Simulation summary

TaCo3 (I4/mmm) | LDA | calculated bandgap energy: 0.00 eV